Calculated properties

Calculations on Sn<sub>2</sub>Ge<sub>2</sub>S<sub>3</sub>Se<sub>3</sub> (C2/m, No. 12) with DFT-LDA (remark: doubtful: it includes the strain energy of another functional's geometry) yield a formation energy of -0.34 eV atom⁻¹.

With PET-MAD-S 1.6 (machine-learned potential), we obtain for the Pb-Al compound PbAl<sub>2</sub> (Immm, No. 71) (remark: without LO-TO splitting) a highest-frequency Γ mode without LO–TO splitting of 304 cm^-1.